the gas-phase dissociative ionization e⁻ + Co(O)H2 → Co(O)H + H⁺ + 2 e⁻ by CCSD(T)//ωB97X-D3(BJ) (remark: not checked against measurements; some of this molecule's thresholds have a large triples correction; spin-contaminated; a species has a lower, rearranged form; the neutral has a lower form) -> thermochemical threshold at 0 K 15.19 eV
V_O + H near the interface of a-Al2O3 on a-InGaZnO4, 0.4 Å into the amorphous Al2O3 from interface 2 by HISS (remark: one site in one model; includes a wider rearrangement of the stack; an unsure charge correction; a lower structure may be missing; the passivant doesn't stay bonded at the defect; not checked against measurements) -> binding energy with respect to atomic H (positive = exothermic binding), q = +2 → +2 1.81 eV, energy released on binding a free H atom, with the Fermi level at the valence-band maximum of amorphous InGaZnO4 6.69 eV, binding energy with respect to atomic H (positive = exothermic binding) at E_F = E_V + E_g/2 of amorphous InGaZnO4 4.92 eV, hydrogen binding energy (positive when bound, relative to the free atom) for E_F at the bottom of the conduction band of amorphous InGaZnO4 3.14 eV
wurtzite AlN with Gd on 16.7% of the cation sites, (0001) film at -1% biaxial strain, one quasi-random Al40Gd8N48 cell, lowest unconstrained path found for polarization reversal in 48 formula units by r2SCAN+rVV10 (remark: not checked against measurements) -> ΔE_sw (switching barrier) 65.3 meV per formula unit
polar orthorhombic (Pca21) HfO2 with Al on 12.5% of the cation sites and compensating vacancies on 3.12% of the O sites, with the dopants filling adjacent cation planes in turn, normal to the polar phase's b axis, stress-free, Hf28Al4O62 cell, uniform polarization reversal through the tetragonal structure by DFT-LDA (remark: the same calculation in r2SCAN+rVV10 missed its lab check; the tetragonal structure is distorted; real films switch at far lower fields) -> theoretical intrinsic coercivity from the steepest slope of the polarization-reversal path, forward 28.3 MV/cm, intrinsic E_c from the steepest slope of the path (backward) 14.3 MV/cm
CoCl2(10-14) slab, reaction CoBr* + Cl* + HBr(g) → CoBr2* + HCl(g) at a top Co atom (originally bonded to 5 Cl), 1.49 nm² cell by r2SCAN+rVV10 (remark: not checked against measurements) -> reaction energy of ligand uptake -0.12 eV
HgTaS2 [R-3m], r2SCAN structure by LAK + Boltzmann transport with a constant mean free path (remark: not checked against measurements; without dispersion, so weakly bound layers or chains may lie too far apart; the lattice has imaginary phonons at 295 K in one or more functionals) -> transverse orbital magnetoresistance Δρ/ρ at Bλ = 100 T nm (averaged over three axes) 0.54 %, transverse orbital magnetoresistance Δρ/ρ at Bλ = 1000 T nm (averaged over three axes) 29 %, orbital contribution to the longitudinal magnetoresistance at Bλ = 100 T nm, averaged over x, y and z 0.28 %, orbital contribution to the longitudinal magnetoresistance at Bλ = 1000 T nm, averaged over x, y and z 16 %
the gas-phase dissociative ionization e⁻ + CH2C≡CH → CHCCH + H⁺ + 2 e⁻, parent molecule: propargyl radical by B2GP-PLYP-D3(BJ)//ωB97X-D3(BJ) (remark: not checked against measurements; spin-contaminated) -> thermochemical threshold at 0 K 17.69 eV
Al6Re [Cmcm], interstitial Al by LAK + defect scattering theory (remark: not checked against measurements; only the initial slope, as a whole at.% may add far less; a host atom left its site as it relaxed; another form has nearly the same energy) -> direction-averaged residual resistivity per atomic percent in the dilute limit 55.1 μΩ cm per at.%
isolated neutral K–Re atom pair, lowest electronic state found, spin-unrestricted by scalar-relativistic Hartree-Fock (remark: unlike r2SCAN's) -> number of spin-up minus spin-down electrons with the atoms 0.9 Å apart 0.00, number of spin-up minus spin-down electrons with the atoms 1.5 Å apart 2, number of spin-up minus spin-down electrons with the atoms 1.6 Å apart 2, number of spin-up minus spin-down electrons with the atoms 1.8 Å apart 4, number of spin-up minus spin-down electrons with the atoms 2.4 Å apart 6, number of spin-up minus spin-down electrons with the atoms 2.6 Å apart 6
bare Si(100), with buckled dimers (p(2×2)) versus methylated amorphous SiO2 (a model of SiOCH), with 2.8 Si-CH3 and 1.4 OH per nm², initial uptake of Si2H6 with no inhibitor, precursor at 10 Pa by transition-state theory on r2SCAN+rVV10 (no better than guessing on published processes) (remark: this method missed its lab check on sticking probabilities; first steps on ideal surfaces, not a film's selectivity; one patch of a glass that a learned potential made; the limits are for a further step that takes 1 s or no time; the slab may have a lower form; this approach missed its lab check on selectivity) -> lower-bound log10 uptake selectivity (rate on bare Si over rate on SiOCH) at 500 °C 8.8, lower-bound log10 uptake selectivity (rate on bare Si over rate on SiOCH) at 600 °C 7.1, upper limit on the base-10 logarithm of the ratio of precursor uptake rates on bare silicon versus SiOCH at 500 °C 10.1, upper limit on the base-10 logarithm of the ratio of precursor uptake rates on bare silicon versus SiOCH at 600 °C 8.9
the gas-phase dissociative ionization e⁻ + AlCl(NH2)2 → Al(NH2)2⁺ + Cl + 2 e⁻ by B2GP-PLYP-D3(BJ)//ωB97X-D3(BJ) (remark: not checked against measurements) -> thermochemical threshold at 0 K 11.80 eV
TaRh2 [Pnma], r2SCAN structure, axes b < a < c by PBEsol + Boltzmann transport with a constant mean free path (remark: not checked against measurements) -> transverse orbital magnetoresistance Δρ/ρ at Bλ = 100 T nm (averaged over three axes) 2.7 %, transverse orbital magnetoresistance Δρ/ρ at Bλ = 1000 T nm (averaged over three axes) 83 %, orbital contribution to the longitudinal magnetoresistance at Bλ = 100 T nm, averaged over x, y and z 0.98 %, orbital contribution to the longitudinal magnetoresistance at Bλ = 1000 T nm, averaged over x, y and z 19 %
NbRh3 [P63/mmc] by TASK (remark: not checked against measurements) -> (ρ₀λ)_a, constant mean free path 9.52 ×10⁻¹⁶ Ω m², resistivity–mean free path product for transport along c, constant-λ approximation 7.93 ×10⁻¹⁶ Ω m², ρλ averaged over directions at constant λ 8.92 ×10⁻¹⁶ Ω m²
bare (001)-oriented monoclinic HfO2 surface, ordered monolayer of the thiol C12H10S (R-SH → RS* + H*, R = biphenyl-4-yl, H* on a surface anion), 3.79 molecules per nm², 2 per cell by rev-vdW-DF2 (remark: this kind of calculation missed its lab check; such changes were mostly too negative) -> Φ_coated − Φ_uncoated (step in E_vac at zero band bending) -1.29 eV
aqueous-phase deprotonation [Cu(C2H7NO)(H2O)4]²⁺ → [Cu(C2H7NO)(OH)(H2O)2]⁺ + H⁺ + H2O, ligand, in any protonation state: ethanolamine by PBE0-D3(BJ)/SMD//B3LYP-D4 with 12 explicit outer waters (remark: the same calculation in ωB97M-V/SMD missed its lab check; the method's mean absolute error on like measurements is 2.2 log units) -> acid dissociation exponent at 25 °C 4.2
commensurately strained Al0.5Ga0.5N on (0001) GaN, mean line of the regular Ga atoms inside the Al0.5Ga0.5N in a stack by HSE06 ΔSCF (remark: one small model of the interface; the alloy is an ordered stand-in; includes this model's interface dipole) -> Ga 2p core-level shift vs. GaCl3 gas (solid BE from the GaN VBM, gas BE from the vacuum level) -10.94 eV